Computed values

MoN6Zr5 [P-3m1] / GGA-PBEsol / stiffness matrix element C33 429.5 GPa / stiffness matrix element C44 201.2 GPa / ν (Hill average) 0.282 / longitudinal wave speed cL in a polycrystal 7.834 km/s / transverse elastic wave velocity in the polycrystal 4.320 km/s / Debye temperature ΘD from the average sound velocity 636.0 K
AlCMoTa [P-6m2] / GGA-PBEsol / stiffness matrix element C33 333.8 GPa / stiffness matrix element C44 153.1 GPa / ν (Hill average) 0.234 / longitudinal wave speed cL in a polycrystal 6.253 km/s / transverse elastic wave velocity in the polycrystal 3.684 km/s / Debye temperature ΘD from the average sound velocity 508.9 K
CsH5Rb4 [R-3m] / GGA-PBEsol / stiffness matrix element C33 21.66 GPa / stiffness matrix element C44 10.29 GPa / ν (Hill average) 0.205 / longitudinal wave speed cL in a polycrystal 2.814 km/s / transverse elastic wave velocity in the polycrystal 1.714 km/s / Debye temperature ΘD from the average sound velocity 188.2 K
Al2Ni3Ti2Zn [P-4m2] / GGA-PBEsol / stiffness matrix element C33 208.1 GPa / stiffness matrix element C44 109.3 GPa / ν (Hill average) 0.322 / longitudinal wave speed cL in a polycrystal 6.302 km/s / transverse elastic wave velocity in the polycrystal 3.229 km/s / Debye temperature ΘD from the average sound velocity 460.0 K
AuK5O2S [P4/mmm] / GGA-PBEsol / stiffness matrix element C33 78.33 GPa / stiffness matrix element C44 7.40 GPa / ν (Hill average) 0.302 / longitudinal wave speed cL in a polycrystal 3.768 km/s / transverse elastic wave velocity in the polycrystal 2.006 km/s / Debye temperature ΘD from the average sound velocity 222.4 K
Bi2SSn2Te4 [P-3m1] / rVV10 / stiffness matrix element C33 47.73 GPa / stiffness matrix element C44 28.77 GPa / ν (Hill average) 0.257
CaInSY2 [P4/mmm] / WC / stiffness matrix element C33 134.2 GPa / stiffness matrix element C44 23.42 GPa / ν (Hill average) 0.241 / longitudinal wave speed cL in a polycrystal 5.028 km/s / transverse elastic wave velocity in the polycrystal 2.936 km/s / Debye temperature ΘD from the average sound velocity 322.1 K
LaNNi [P4_2/mmc] / GGA-PBEsol / stiffness matrix element C33 198.7 GPa / stiffness matrix element C44 39.00 GPa / direction-averaged Drude plasma frequency 2.083 eV / ħω_p,ab 1.999 eV / free-carrier plasma energy in the c direction 2.241 eV / ρ × λ (directional average) 30.94 10⁻¹⁶ Ω m²
AlGeSc [P-62m] / GGA-PBEsol / stiffness matrix element C33 135.1 GPa / stiffness matrix element C44 62.22 GPa / ν (Hill average) 0.258 / longitudinal wave speed cL in a polycrystal 5.959 km/s / transverse elastic wave velocity in the polycrystal 3.403 km/s / Debye temperature ΘD from the average sound velocity 433.6 K
NbRh9Ta2 [P-3m1] / HSE / stiffness matrix element C33 572.4 GPa / stiffness matrix element C44 157.5 GPa / ν (Hill average) 0.252 / longitudinal wave speed cL in a polycrystal 6.270 km/s / transverse elastic wave velocity in the polycrystal 3.610 km/s / Debye temperature ΘD from the average sound velocity 492.4 K
HfSe2Te2Ti [P-3m1] / BEEF-vdW / stiffness matrix element C33 21.48 GPa / stiffness matrix element C44 8.50 GPa / ν (Hill average) 0.187
C3Ta2V [P4/nmm] / HSE / stiffness matrix element C33 679.8 GPa / stiffness matrix element C44 189.8 GPa / ν (Hill average) 0.215 / longitudinal wave speed cL in a polycrystal 7.366 km/s / transverse elastic wave velocity in the polycrystal 4.440 km/s / Debye temperature ΘD from the average sound velocity 670.0 K
Ge2LaNi2Ti [P-3m1] / GGA-PBEsol / stiffness matrix element C33 174.7 GPa / stiffness matrix element C44 61.01 GPa / direction-averaged Drude plasma frequency 3.332 eV / ħω_p,ab 3.279 eV / free-carrier plasma energy in the c direction 3.437 eV / ρ × λ (directional average) 16.59 10⁻¹⁶ Ω m²
Ag2CuSbTe4 [I-42m] / HSE / stiffness matrix element C33 56.77 GPa / stiffness matrix element C44 21.31 GPa / ν (Hill average) 0.335 / longitudinal wave speed cL in a polycrystal 3.216 km/s / transverse elastic wave velocity in the polycrystal 1.602 km/s / Debye temperature ΘD from the average sound velocity 169.3 K
Sr3Sc2O5Se [P4/mmm] / N12 / stiffness matrix element C33 130.1 GPa / stiffness matrix element C44 4.66 GPa / ν (Hill average) 0.385 / longitudinal wave speed cL in a polycrystal 5.155 km/s / transverse elastic wave velocity in the polycrystal 2.229 km/s / Debye temperature ΘD from the average sound velocity 296.0 K
LaY4Cd [P4/mmm] / GGA-PBEsol / stiffness matrix element C33 55.63 GPa / stiffness matrix element C44 33.25 GPa / direction-averaged Drude plasma frequency 2.908 eV / ħω_p,ab 3.294 eV / free-carrier plasma energy in the c direction 1.915 eV / ρ × λ (directional average) 16.68 10⁻¹⁶ Ω m²
PtPd2Si2 [P4/mbm] / GGA-PBEsol / stiffness matrix element C33 199.8 GPa / stiffness matrix element C44 57.24 GPa / ν (Hill average) 0.399 / longitudinal wave speed cL in a polycrystal 4.848 km/s / transverse elastic wave velocity in the polycrystal 1.986 km/s / Debye temperature ΘD from the average sound velocity 277.2 K
Y2ZnPt3 [R-3m] / r²SCAN / stiffness matrix element C33 258.7 GPa / stiffness matrix element C44 33.02 GPa / ν (Hill average) 0.325 / longitudinal wave speed cL in a polycrystal 4.290 km/s / transverse elastic wave velocity in the polycrystal 2.184 km/s / Debye temperature ΘD from the average sound velocity 276.1 K
BaBiBrCa [R-3m] / GGA-PBEsol / stiffness matrix element C33 37.91 GPa / stiffness matrix element C44 18.04 GPa / ν (Hill average) 0.306 / longitudinal wave speed cL in a polycrystal 3.012 km/s / transverse elastic wave velocity in the polycrystal 1.593 km/s / Debye temperature ΘD from the average sound velocity 157.4 K
Ge2HfTaV2 [P4mm] / GGA-PBEsol / stiffness matrix element C33 358.2 GPa / stiffness matrix element C44 80.92 GPa / direction-averaged Drude plasma frequency 3.602 eV / ħω_p,ab 3.921 eV / free-carrier plasma energy in the c direction 2.859 eV / ρ × λ (directional average) 16.52 10⁻¹⁶ Ω m²
B2Ni2Ti [I4/mmm] / GGA-PBEsol / stiffness matrix element C33 472.5 GPa / stiffness matrix element C44 168.5 GPa / direction-averaged Drude plasma frequency 4.914 eV / ħω_p,ab 3.976 eV / free-carrier plasma energy in the c direction 6.388 eV / ρ × λ (directional average) 8.771 10⁻¹⁶ Ω m²
C4NbSi2Ta [P3m1] / GGA-PBEsol / stiffness matrix element C33 404.1 GPa / stiffness matrix element C44 49.92 GPa / ν (Hill average) 0.307 / longitudinal wave speed cL in a polycrystal 7.102 km/s / transverse elastic wave velocity in the polycrystal 3.745 km/s / Debye temperature ΘD from the average sound velocity 542.2 K
cooperite (PtS) / GGA-PBEsol / stiffness matrix element C33 327.2 GPa / stiffness matrix element C44 28.33 GPa / ν (Hill average) 0.395 / longitudinal wave speed cL in a polycrystal 4.344 km/s / transverse elastic wave velocity in the polycrystal 1.810 km/s / Debye temperature ΘD from the average sound velocity 231.4 K
Ag2CsO8P2Sc [P-3m1] / GGA-PBEsol / stiffness matrix element C33 91.59 GPa / stiffness matrix element C44 44.55 GPa / ν (Hill average) 0.304 / longitudinal wave speed cL in a polycrystal 5.116 km/s / transverse elastic wave velocity in the polycrystal 2.714 km/s / Debye temperature ΘD from the average sound velocity 378.8 K
C6Ti3VZr2 [P4/mmm] / GGA-PBEsol / stiffness matrix element C33 554.4 GPa / stiffness matrix element C44 160.6 GPa / ν (Hill average) 0.218 / longitudinal wave speed cL in a polycrystal 9.191 km/s / transverse elastic wave velocity in the polycrystal 5.518 km/s / Debye temperature ΘD from the average sound velocity 823.6 K
Ba2F2Se [I4/mmm] / LDA / stiffness matrix element C33 89.62 GPa / stiffness matrix element C44 18.71 GPa / ν (Hill average) 0.306 / longitudinal wave speed cL in a polycrystal 3.900 km/s / transverse elastic wave velocity in the polycrystal 2.062 km/s / Debye temperature ΘD from the average sound velocity 241.4 K
CdHg3S6Zn2 [P3m1] / GGA-PBEsol / stiffness matrix element C33 114.9 GPa / stiffness matrix element C44 17.71 GPa / ν (Hill average) 0.360 / longitudinal wave speed cL in a polycrystal 3.819 km/s / transverse elastic wave velocity in the polycrystal 1.785 km/s / Debye temperature ΘD from the average sound velocity 210.1 K
C4MoTa2W [P3m1] / GGA-PBEsol / stiffness matrix element C33 777.5 GPa / stiffness matrix element C44 199.0 GPa / ν (Hill average) 0.266 / longitudinal wave speed cL in a polycrystal 6.729 km/s / transverse elastic wave velocity in the polycrystal 3.801 km/s / Debye temperature ΘD from the average sound velocity 568.8 K
SrTaNO2 [I4cm] / HSE / stiffness matrix element C33 170.4 GPa / stiffness matrix element C44 112.7 GPa / frequency of the highest optical mode at Γ in the computed cell 955.5 cm-1 / ν (Hill average) 0.207 / longitudinal wave speed cL in a polycrystal 5.920 km/s / transverse elastic wave velocity in the polycrystal 3.599 km/s
C2GeSi7 [R3m] / r²SCAN / stiffness matrix element C33 288.8 GPa / stiffness matrix element C44 69.81 GPa / ν (Hill average) 0.227 / empirically estimated Vickers hardness 11.14 GPa / longitudinal wave speed cL in a polycrystal 8.388 km/s / transverse elastic wave velocity in the polycrystal 4.986 km/s
AlN2STi4 [P-6m2] / HSE12s / stiffness matrix element C33 363.8 GPa / stiffness matrix element C44 152.7 GPa / ν (Hill average) 0.221 / longitudinal wave speed cL in a polycrystal 8.744 km/s / transverse elastic wave velocity in the polycrystal 5.233 km/s / Debye temperature ΘD from the average sound velocity 746.2 K
Mo3PtRh2 [P4/mmm] / HSE / stiffness matrix element C33 503.6 GPa / stiffness matrix element C44 199.7 GPa / ν (Hill average) 0.267 / longitudinal wave speed cL in a polycrystal 6.362 km/s / transverse elastic wave velocity in the polycrystal 3.585 km/s / Debye temperature ΘD from the average sound velocity 487.3 K